Computed values

compound & case & theory & remark & intensity-weighted mean harmonic frequency [cm⁻¹] \\
\hline
α-cristobalite SiO$_2$(101) surface with 4.9 single silanol groups per nm² & band of the umbrella of CH3 bonded to N (2 modes per cell) at the reacting site after the step O-HfCl3* + Me2NNH2 → O-HfCl2(NHNMe2)* + HCl (earlier: HfCl4 binds at O-H and loses Cl as HCl), cell covering 1.6 square nanometres & rev-vdW-DF2 & such values missed their lab check in r2SCAN+rVV10; the product may have lower forms & 1389 \\